r²SCAN gives TiMo3 (Immm) an average DOS within approximately ±0.4 eV of the Fermi level of 0.778 states/eV per atom and a maximum zone-centre vibrational frequency of the computational cell of 298.1 cm-1. r²SCAN gives ScAlB4 (P6/mmm) (2:2 superlattice) an average DOS within approximately ±0.4 eV of the Fermi level of 0.176 states/eV per atom. DFT-LDA gives TiTaNbC3 (Imm2) an average DOS within approximately ±0.4 eV of the Fermi level of 0.324 states/eV per atom. HSE predicts that W3VGeSi7 (P4mm) has an average DOS within approximately ±0.4 eV of the Fermi level of 0.179 states/eV per atom. WC gives GaBAsSb (P3m1) (remark: doubtful) an average DOS within approximately ±0.4 eV of the Fermi level of 0.141 states/eV per atom. DFT-LDA predicts that Ru2Pd4NiPtGe4 (I-42m) has an average DOS within approximately ±0.4 eV of the Fermi level of 0.744 states/eV per atom. rVV10 gives ordered Sn2Te2.5S0.5 (C2/m) an average DOS within approximately ±0.4 eV of the Fermi level of 0.496 states/eV per atom, a polycrystalline shear modulus in the Voigt-Reuss-Hill approximation of 12.90 GPa, a Young's modulus (Voigt–Reuss–Hill average) of 34.64 GPa, a maximum zone-centre vibrational frequency of the computational cell of 157.0 cm-1 and a νH of 0.342. r2SCAN+SOC predicts that Ti2NbW3N6 (R3) has an average DOS within approximately ±0.4 eV of the Fermi level of 0.326 states/eV per atom. r²SCAN gives PtPdCo2 (Cmmm) an average DOS within approximately ±0.4 eV of the Fermi level of 0.856 states/eV per atom, a spin polarization near EF of -66.42 %, a maximum zone-centre vibrational frequency of the computational cell of 261.6 cm-1 and a maximum spin magnetic moment on a single atom of 2.166 Bohr magnetons. MS2 predicts that TaWPd6 (Cmmm) has an average DOS within approximately ±0.4 eV of the Fermi level of 0.496 states/eV per atom. HSE predicts that Nb3WO8 (Pm-3m) (uniaxial ε_[111] = +2.4%, ε⊥ = 0) has an average DOS within approximately ±0.4 eV of the Fermi level of 0.727 states/eV per atom, an elastic strain energy of 5.705 meV per atom and a uniaxial stress σ (positive in tension) of 8.064 GPa. AM05 gives NbW2Mo9 (Immm) (+1.5% biaxial strain in the (010) plane, other dimensions held) an average DOS within approximately ±0.4 eV of the Fermi level of 0.593 states/eV per atom. HSE predicts that La2MgScNi4Ga4 (C2/m) has an average DOS within approximately ±0.4 eV of the Fermi level of 0.600 states/eV per atom. BEEF-vdW gives Cd3In2GaBi3S3 (Cm) (on the lattice of Cd3In2GaSb3S3) an average DOS within approximately ±0.4 eV of the Fermi level of 0.085 states/eV per atom. r²SCAN gives Si5C (P-6m2) (uniaxial [1-100] strain of -2%) an average DOS within approximately ±0.4 eV of the Fermi level of 0.110 states/eV per atom, an elastic strain energy of 3.146 meV per atom and a uniaxial stress σ (positive in tension) of -3.156 GPa. HSE12s predicts that MgCd2Ge3As6 (C2) has an average DOS within approximately ±0.4 eV of the Fermi level of 0.091 states/eV per atom. LAK predicts that ordered AlSnSe1.5S0.5 (Fmm2) has an average DOS within approximately ±0.4 eV of the Fermi level of 0.284 states/eV per atom. SOGGA11 predicts that V3Zn6Al2Ga (C2/m) (-2.25% biaxial strain in the (001) plane) has an average DOS within approximately ±0.4 eV of the Fermi level of 0.434 states/eV per atom, an elastic strain energy of 11.77 meV per atom and an average of the two in-plane principal stresses (tension taken as positive) of -5.698 GPa. r²SCAN gives ordered Mg1.5Cd0.5InBi (Fmmm) an average DOS within approximately ±0.4 eV of the Fermi level of 0.349 states/eV per atom, a maximum zone-centre vibrational frequency of the computational cell of 189.0 cm-1 and an enthalpy of mixing ΔH_mix from the P4/mmm end members Mg2InBi and Cd2InBi of -4.169 meV per atom. PBEsol+SOC predicts that HfNbRuN3 (P312) has an average DOS within approximately ±0.4 eV of the Fermi level of 0.555 states/eV per atom. rVV10 predicts that Pt3Pd6Tl2Cd (C2/m) has an average DOS within approximately ±0.4 eV of the Fermi level of 0.824 states/eV per atom. rMS-RPBEl predicts that TaNb2Si3C6 (P3m1) (using the TaTi2Si3C6 cell parameters) has an average DOS within approximately ±0.4 eV of the Fermi level of 0.287 states/eV per atom. r²SCAN predicts that PdIn2 (Fm-3m) (remark: doubtful) has an average DOS within approximately ±0.4 eV of the Fermi level of 0.321 states/eV per atom. LDA (VWN) gives Sc2TiZnN (P4/mmm) an average DOS within approximately ±0.4 eV of the Fermi level of 0.636 states/eV per atom. rev-vdW-DF2 predicts that LaW2Si2C (P4/mmm) has an average DOS within approximately ±0.4 eV of the Fermi level of 0.449 states/eV per atom. GGA-PBEsol predicts that BaPbW2O6 (Fm-3m) has an average DOS within approximately ±0.4 eV of the Fermi level of 0.377 states/eV per atom, a polycrystalline shear modulus in the Voigt-Reuss-Hill approximation of 66.74 GPa, a Young's modulus (Voigt–Reuss–Hill average) of 181.4 GPa, a maximum zone-centre vibrational frequency of the computational cell of 692.6 cm-1, a νH of 0.359 and an isotropic aggregate VP of 5.381 km s⁻¹. r²SCAN predicts that PtAu (P4/nmm) (4:4 superlattice) has an average DOS within approximately ±0.4 eV of the Fermi level of 0.795 states/eV per atom. r2SCAN+rVV10 predicts that Ti2Bi5Se12 (C2/m) has an average DOS within approximately ±0.4 eV of the Fermi level of 0.352 states/eV per atom. r²SCAN gives FeCN2 (R-3m) (remark: doubtful: the run may have ended in a false, metastable or unconverged electronic or spin state) an average DOS within approximately ±0.4 eV of the Fermi level of 0.414 states/eV per atom and a maximum zone-centre vibrational frequency of the computational cell of 2042 cm-1. OFR2 gives TiGaSb (P4/nmm) an average DOS within approximately ±0.4 eV of the Fermi level of 0.790 states/eV per atom. DFT-LDA gives CrWPt8Pd2 (Fmmm) an average DOS within approximately ±0.4 eV of the Fermi level of 1.113 states/eV per atom, a spin polarization near EF of 10.73 % and a maximum spin magnetic moment on a single atom of 1.461 Bohr magnetons. GGA-PBEsol predicts that NbB4 (C2/m) (remark: doubtful: it relaxed to a cell whose proportions differ from the given one's by over 8%) has an average DOS within approximately ±0.4 eV of the Fermi level of 0.280 states/eV per atom and a maximum zone-centre vibrational frequency of the computational cell of 815.5 cm-1.